Calculated properties

At the rev-vdW-DF2 level, the reaction MoO2(acac)2(g) + chd(g) → Mo(s) + C6H6(g) + 4 CH3CHO(g) + 2 CO(g) (acac: acetylacetonate, chd: 1,3-cyclohexadiene) (remark: this method missed its lab check, putting depositions too far uphill) shows an electronic reaction energy of 5.24 eV, a reaction free energy with each gas at 1 bar (200 °C) of 0.83 eV, a reaction free energy with each gas at 1 bar (300 °C) of 0.01 eV and a reaction free energy with each gas at 1 bar (400 °C) of -0.81 eV.

At the rev-vdW-DF2 level, the reaction Ru(CH2CHCHCH2)(CO)3(g) + 2 H2(g) → Ru(s) + 3/2 C2H4(g) + 3 CO(g) + CH4(g) (remark: this method missed its lab check, putting depositions too far uphill) shows an electronic reaction energy of 1.53 eV, a reaction free energy with each gas at 1 bar (200 °C) of -0.33 eV, a reaction free energy with each gas at 1 bar (300 °C) of -0.73 eV and a reaction free energy with each gas at 1 bar (400 °C) of -1.12 eV.